r2SCAN gives tetragonal BiNbO4 in No. 88 an enthalpy of formation of -2.28 eV atom⁻¹. HSE06 gives orthorhombic Pb4SnS3Se2 in No. 44 an enthalpy of formation of -0.53 eV atom⁻¹. r2SCAN predicts that monoclinic Zr2TiPd2Ni2As4 in No. 6 has an enthalpy of formation of -0.87 eV atom⁻¹. HSE06+D3(BJ) gives a sheet of Ni2PTe2 in P63/mmc (1 layer) (remark: doubtful: it includes the strain energy of another functional's geometry) an enthalpy of formation of -0.21 eV atom⁻¹. HSE06+D3(BJ) predicts that monoclinic ZrPt4S5Se5 in No. 8 has an enthalpy of formation of -0.72 eV atom⁻¹. PET-OMat-S (machine-learned potential) predicts that orthorhombic ScHf3Pt2 in No. 26 has an enthalpy of formation of -0.84 eV atom⁻¹. r²SCAN+D3(BJ)-ATM gives La3NTe3 in C2/m an enthalpy of formation of -1.89 eV atom⁻¹. HSE06 gives orthorhombic ordered GaP0.5As0.5 in No. 26 an enthalpy of formation of -0.48 eV atom⁻¹.